Simulation summary

| Formula | System | Theory | Remark | Quadrupole coupling C_Q of ¹⁷O [MHz] |
|---|---|---|---|---|
| amorphous InGaZnO4 | O atom (bonded to 1 In and 2 Ga; 3.21 Å from the defect) at interstitial H (charge -1; as H on metal; nearest metals Zn at 1.8 Å, In at 2.0 Å, Ga at 2.8 Å, Ga at 3.1 Å and In at 3.2 Å) | LAK on r2SCAN geometries | such values missed their lab check; a learned potential made the glass; usually not the lowest form at this charge | 5.07 |